DFT results

Ba2AlAsO6 in Fm-3m | G0W0+BSE | 589 nm refractive index with excitonic contributions included 2.119
MgCdZn2S4 in P-42m | HSE06+BSE | 589 nm refractive index with excitonic contributions included 2.571
hafnium tin oxide (HfSnO4) in C2/c, +1.5% biaxial strain in the (100) plane | HSE06+BSE | 589 nm refractive index with excitonic contributions included 2.209
strontium magnesium sulfide (Sr2MgS3) in P-3m1 | HSE06+BSE | 589 nm refractive index with excitonic contributions included 2.439